First-principles data

Crystal, Symmetry, Functional, Result
Zr2SiPTe2, P-4m2, rVV10, c33 50.83 GPa; c44 18.04 GPa; VRH Poisson's ratio 0.235
SrMgAu2Ga2, P-3m1, PBEsol, c33 91.50 GPa; c44 23.92 GPa; free-carrier plasma energy averaged over all directions 5.444 eV; ab-plane unscreened plasma frequency 6.439 eV; c-axis unscreened plasma energy 2.442 eV; mean ρ0 × λ over crystal directions 14.77 10⁻¹⁶ Ω m²
Sr2SH2, I4/mmm, PBEsol, c33 91.17 GPa; c44 14.87 GPa; VRH Poisson's ratio 0.286; polycrystalline longitudinal elastic wave velocity vl 4.553 km s⁻¹; vt (polycrystal) 2.494 km s⁻¹; elastic Debye temperature θD 314.4 K
Mg4S2SeTe, I-42m, PBEsol, c33 56.34 GPa; c44 21.95 GPa; VRH Poisson's ratio 0.358; polycrystalline longitudinal elastic wave velocity vl 4.824 km s⁻¹; vt (polycrystal) 2.265 km s⁻¹; elastic Debye temperature θD 256.8 K
Rb2NaAuO, P4/mmm, PBEsol, c33 54.39 GPa; c44 11.35 GPa; VRH Poisson's ratio 0.254; polycrystalline longitudinal elastic wave velocity vl 2.825 km s⁻¹; vt (polycrystal) 1.622 km s⁻¹; elastic Debye temperature θD 176.8 K
Ti2Pt2NiCuAl2, P-4m2, HSE06, c33 208.3 GPa; c44 28.65 GPa; VRH Poisson's ratio 0.425; polycrystalline longitudinal elastic wave velocity vl 4.795 km s⁻¹; vt (polycrystal) 1.736 km s⁻¹; elastic Debye temperature θD 243.2 K
ZrNiSi2, P4/nmm, PBEsol, c33 194.9 GPa; c44 124.0 GPa; VRH Poisson's ratio 0.239; polycrystalline longitudinal elastic wave velocity vl 6.800 km s⁻¹; vt (polycrystal) 3.984 km s⁻¹; elastic Debye temperature θD 535.0 K
Ti2HfCN2, I4/mmm, PBEsol, c33 644.1 GPa; c44 178.0 GPa; VRH Poisson's ratio 0.212; polycrystalline longitudinal elastic wave velocity vl 8.004 km s⁻¹; vt (polycrystal) 4.836 km s⁻¹; elastic Debye temperature θD 730.3 K
BaPt2Zn3, P6/mmm, PBEsol, c33 188.9 GPa; c44 41.06 GPa; free-carrier plasma energy averaged over all directions 5.252 eV; ab-plane unscreened plasma frequency 4.228 eV; c-axis unscreened plasma energy 6.855 eV; mean ρ0 × λ over crystal directions 13.91 10⁻¹⁶ Ω m²
Li2InO2F, P-3m1, PBEsol, c33 127.1 GPa; c44 34.59 GPa; VRH Poisson's ratio 0.286; polycrystalline longitudinal elastic wave velocity vl 5.474 km s⁻¹; vt (polycrystal) 2.998 km s⁻¹; elastic Debye temperature θD 459.1 K
Ge2S2SeTe, P3m1, optB88-vdW, c33 39.56 GPa; c44 7.61 GPa; VRH Poisson's ratio 0.340
Zr4TiZn, P4/mmm, PBEsol, c33 130.7 GPa; c44 45.30 GPa; free-carrier plasma energy averaged over all directions 3.752 eV; ab-plane unscreened plasma frequency 4.088 eV; c-axis unscreened plasma energy 2.970 eV; mean ρ0 × λ over crystal directions 11.80 10⁻¹⁶ Ω m²
Zr4InSnN2, P-6m2, PBEsol, c33 256.3 GPa; c44 93.62 GPa; VRH Poisson's ratio 0.265; polycrystalline longitudinal elastic wave velocity vl 5.832 km s⁻¹; vt (polycrystal) 3.297 km s⁻¹; elastic Debye temperature θD 425.1 K
TiCoPtAl, I-4m2, PBEsol, c33 299.6 GPa; c44 90.87 GPa; VRH Poisson's ratio 0.332; polycrystalline longitudinal elastic wave velocity vl 5.506 km s⁻¹; vt (polycrystal) 2.759 km s⁻¹; elastic Debye temperature θD 388.0 K
SrAg2P4, I4/mmm, PBEsol, c33 98.88 GPa; c44 6.15 GPa; VRH Poisson's ratio 0.421; polycrystalline longitudinal elastic wave velocity vl 4.330 km s⁻¹; vt (polycrystal) 1.603 km s⁻¹; elastic Debye temperature θD 195.7 K
WTaRu6, P-6m2, PBEsol, c33 568.9 GPa; c44 154.4 GPa; VRH Poisson's ratio 0.302; polycrystalline longitudinal elastic wave velocity vl 6.007 km s⁻¹; vt (polycrystal) 3.198 km s⁻¹; elastic Debye temperature θD 440.4 K
Ca3Au2, P-3m1, PBEsol, c33 58.27 GPa; c44 19.63 GPa; free-carrier plasma energy averaged over all directions 3.603 eV; ab-plane unscreened plasma frequency 3.419 eV; c-axis unscreened plasma energy 3.945 eV; mean ρ0 × λ over crystal directions 17.72 10⁻¹⁶ Ω m²
CaRuCuSi2, I-4m2, PBEsol, c33 189.3 GPa; c44 75.33 GPa; free-carrier plasma energy averaged over all directions 4.147 eV; ab-plane unscreened plasma frequency 4.365 eV; c-axis unscreened plasma energy 3.674 eV; mean ρ0 × λ over crystal directions 13.24 10⁻¹⁶ Ω m²
ZnHfO3, R-3, PBEsol, c33 222.5 GPa; c44 26.69 GPa; VRH Poisson's ratio 0.391; polycrystalline longitudinal elastic wave velocity vl 5.119 km s⁻¹; vt (polycrystal) 2.169 km s⁻¹; elastic Debye temperature θD 323.9 K
CaAg2InS4, I-42m, PBEsol, c33 76.94 GPa; c44 6.27 GPa; VRH Poisson's ratio 0.379
ordered Zr0.25Ti0.75Ag, P4mm, PBEsol, c33 160.2 GPa; c44 86.04 GPa; VRH Poisson's ratio 0.317; polycrystalline longitudinal elastic wave velocity vl 4.989 km s⁻¹; vt (polycrystal) 2.581 km s⁻¹; elastic Debye temperature θD 333.4 K
LaRh2Zn3, P6/mmm, PBEsol, c33 220.7 GPa; c44 57.14 GPa; free-carrier plasma energy averaged over all directions 4.490 eV; ab-plane unscreened plasma frequency 3.991 eV; c-axis unscreened plasma energy 5.350 eV; mean ρ0 × λ over crystal directions 12.84 10⁻¹⁶ Ω m²
Ti2FeIr2NiAl2, P-4m2, HSE06, c33 331.5 GPa; c44 146.2 GPa; VRH Poisson's ratio 0.293; polycrystalline longitudinal elastic wave velocity vl 6.019 km s⁻¹; vt (polycrystal) 3.258 km s⁻¹; elastic Debye temperature θD 457.7 K
SrZn2GaSi, I4mm, PBEsol, c33 131.6 GPa; c44 60.34 GPa; VRH Poisson's ratio 0.203; polycrystalline longitudinal elastic wave velocity vl 4.931 km s⁻¹; vt (polycrystal) 3.012 km s⁻¹; elastic Debye temperature θD 371.6 K
Rb2HgSiSe4, I-42m, PBEsol, c33 70.78 GPa; c44 6.17 GPa; VRH Poisson's ratio 0.307; polycrystalline longitudinal elastic wave velocity vl 2.618 km s⁻¹; vt (polycrystal) 1.382 km s⁻¹; elastic Debye temperature θD 150.5 K
HfTiSi, P4/nmm, HSE06, c33 313.0 GPa; c44 100.8 GPa; VRH Poisson's ratio 0.282
SrAgO2, P4/mmm, HISS, c33 150.1 GPa; c44 27.55 GPa; VRH Poisson's ratio 0.285; polycrystalline longitudinal elastic wave velocity vl 5.341 km s⁻¹; vt (polycrystal) 2.927 km s⁻¹; elastic Debye temperature θD 397.2 K
NbNi3, P63/mmc, PBEsol, c33 407.4 GPa; c44 73.29 GPa; VRH Poisson's ratio 0.311; polycrystalline longitudinal elastic wave velocity vl 6.287 km s⁻¹; vt (polycrystal) 3.293 km s⁻¹; elastic Debye temperature θD 480.4 K
CaScCo2Pb2, P-3m1, PBEsol, c33 86.11 GPa; c44 36.46 GPa; VRH Poisson's ratio 0.267; polycrystalline longitudinal elastic wave velocity vl 3.788 km s⁻¹; vt (polycrystal) 2.138 km s⁻¹; elastic Debye temperature θD 259.0 K
ZrIrP, P-62m, PBEsol, c33 307.1 GPa; c44 68.98 GPa; VRH Poisson's ratio 0.346; polycrystalline longitudinal elastic wave velocity vl 5.436 km s⁻¹; vt (polycrystal) 2.634 km s⁻¹; elastic Debye temperature θD 356.0 K
K3Sr3P2Sb, P-62m, PBEsol, c33 53.48 GPa; c44 14.94 GPa; VRH Poisson's ratio 0.378
Pd3Pt3GeSi2, P-6, PBEsol, c33 229.1 GPa; c44 93.61 GPa; VRH Poisson's ratio 0.376; polycrystalline longitudinal elastic wave velocity vl 4.693 km s⁻¹; vt (polycrystal) 2.091 km s⁻¹; elastic Debye temperature θD 288.4 K